First-principles data

crystal & space group & system & theory & remark & longitudinal wave velocity of the polycrystalline aggregate [km s⁻¹] & speed of sound (shear waves, polycrystal) [km s⁻¹] & θD^el [K] & measured \\
\hline
ordered Mg0.5Zn0.5Hf0.25Zr1.75 & I4mm & - & PBEsol & - & 4.308 & 2.203 & 266.4 & - \\
ordered Zr1.5Ti0.5N2O & Amm2 & - & PBEsol & doubtful: it relaxed to a cell whose proportions differ from the given one's by over 8% & 7.191 & 3.091 & 407.5 & - \\
TiNb3Si8 & Cm & - & PBEsol & - & 7.349 & 4.202 & 569.4 & - \\
BaSr3Au4Sn2 & C2 & - & PBEsol & - & 3.080 & 1.599 & 177.1 & - \\
rock-salt SrO & Fm-3m & - & PET-OMAD-S (machine-learned potential) & - & 5.641 & 3.304 & 425.7 & longitudinal speed of sound = 5.77 km/s (rock salt, polycrystal), transverse speed of sound = 3.43 km/s (rock salt, single crystal, 300 K, Hill average from single-crystal constants, ultrasonic pulse), Debye temperature = 437.8 K (rock salt, 298 K, from elastic constants, Hill average of single-crystal elastic constants, ultrasonic pulse) \\
full-Heusler NbFe2Ga & - & - & PBEsol & - & 6.619 & 3.666 & 524.4 & - \\
BeZn3S4 & P-43m & - & PET-OMat-S (machine-learned potential) & - & 5.842 & 3.258 & 407.3 & - \\
Nb6IrAl & Pm-3 & - & PET-OMat-S (machine-learned potential) & - & 5.529 & 2.919 & 374.2 & - \\
NbMo & Cmmm & - & r²SCAN & - & 5.843 & 2.770 & 363.1 & Nb0.5Mo0.5 (alloy, bcc, Im-3m): Debye temperature = 380 K (calorimetric) \\
Ca2Mg2AsSe2Cl & Imm2 & - & PBEsol & - & 4.944 & 2.894 & 336.1 & - \\
ordered In0.2Ga0.4Al0.4P & Imm2 & - & PBEsol & - & 6.244 & 3.525 & 421.8 & - \\
Y2InGa & Amm2 & - & PBEsol & - & 4.444 & 2.498 & 282.1 & - \\
Ta2Nb4Mo5W & Cm & - & PBEsol & - & 5.437 & 2.647 & 349.1 & - \\
LuIrCoIn & F-43m & - & SevenNet-l3i5 (machine-learned potential) & - & 3.747 & 1.608 & 209.8 & - \\
Al2Ga2GeSb2Te & C2 & - & PBEsol & - & 4.374 & 2.482 & 271.6 & - \\
Ba4Tl3InBi2As2 & Cm & - & PBEsol & - & 2.736 & 1.509 & 152.2 & - \\
Ca2VNi2 & C2/m & - & PBEsol & - & 4.949 & 2.600 & 324.8 & - \\
Nb2CoRh5 & I4/mmm & - & PBEsol & - & 6.590 & 3.776 & 520.2 & - \\
Cs2MgSnCl6 & Fm-3m & - & PET-MAD-S 1.6 (machine-learned potential) & - & 3.790 & 2.103 & 224.3 & - \\
Ga2AlSb2As & Imm2 & - & PBEsol & - & 4.515 & 2.586 & 286.3 & - \\
ZrVCo & Imma & - & HSE06 & doubtful: it relaxed to a cell whose proportions differ from the given one's by over 8% & 5.916 & 2.939 & 400.6 & - \\
AgInGeTeS3 & P1 & - & r²SCAN & - & 3.350 & 1.744 & 193.1 & - \\
ordered Ta0.5Nb1.5WZn & I4mm & - & PBEsol & - & 5.099 & 2.699 & 355.6 & - \\
YTi2Al9 & P-3m1 & - & r²SCAN & - & 7.433 & 4.461 & 576.0 & - \\
AgMn2GaTe4 & I-42m & - & HISS & - & 3.508 & 1.729 & 182.9 & - \\
Nb3VW2 & P3m1 & - & PBEsol & - & 4.976 & 2.096 & 279.7 & - \\
NaSrAlH6 & F-43m & - & PET-MAD-S 1.6 (machine-learned potential) & - & 5.333 & 3.405 & 496.4 & - \\
Hf2ZrZn3Al6 & C2/m & - & PBEsol & - & 5.735 & 3.493 & 453.5 & - \\
Ta5MoPt2 & P-4m2 & - & PBEsol & - & 4.727 & 2.443 & 318.9 & - \\
VCrNi8 & P4/m & - & PBEsol & - & 6.591 & 3.484 & 528.7 & - \\
VMo & Pm-3m & 1:1 superlattice & PBEsol & - & 6.287 & 2.946 & 409.8 & - \\
Cd4Zn2SeS3Te2 & C2 & - & PBEsol & - & 3.890 & 1.882 & 212.1 & - \\